Crystal	System	Theory	Ga-O Wiberg bond order (bond to the leaving group)	IAO partial charge of the central Ga [e]	Charge of the departing O atom in the intrinsic atomic orbital basis [e]
intermediate in the aqueous cleavage of the Ga-O bond of Ga(OH)2(H2O)-OGa(OH)2(H2O) (a cluster model of Ga2O3) by HO2⁻ (keeping its O-O bond)	3 further explicit waters, etchant at 1 mol/L, a path on which the metal first binds the new group; at this point: with the bond whole and a new group other than water on the metal	ωB97M-V/SMD//B3LYP-D4	0.50	1.36	-0.84